DFT results

Task: estimate the HSE06 result for the (10-10) face of Y-Ir-Ni-Al compound Y3Ir2NiAl3 (space group No. 189) (17.9 Å slab) (remark: doubtful: it includes the strain energy of another functional's geometry).
Answer: surface formation energy 1.6 J/m2

Task: estimate the r2SCAN result for V_Sc[0] (8-fold site) in Sc-Ag-Cu-Al compound Sc4AgCu2Al (space group No. 166) (32-atom simulation cell).
Answer: N(E) within ~0.4 eV of EF 0.705 states/eV per atom

Task: estimate the r2SCAN result for the (11-20) surface of Ni2CuAl2 (space group P3m1) (4.0 Å film).
Answer: work function 4.6 eV

Task: estimate the r2SCAN result for Cd2PbGeP4 (space group No. 82).
Answer: calculated Eg 0.5 eV

Task: estimate the PET-OMat-S (machine-learned potential) result for K2MnCl4Br2 (space group No. 139).
Answer: wavenumber of the lowest-lying optical phonon at the Brillouin zone centre (negative if imaginary) -25.20 cm^-1

Task: estimate the MACE-MPA-0 (machine-learned potential) result for Zr4Au4AlGa3 (space group P-43m).
Answer: average volume per atom 21 Å³/atom

Task: estimate the r2SCAN result for the (110) face of Mg-Rh compound Mg2Rh (space group No. 63) (12.4 Å slab).
Answer: work function 3.5 eV

Task: estimate the MS-B86bl result for the (010) face of Ga4N2PAs (space group No. 8) (8.8 Å slab).
Answer: EA 4.3 eV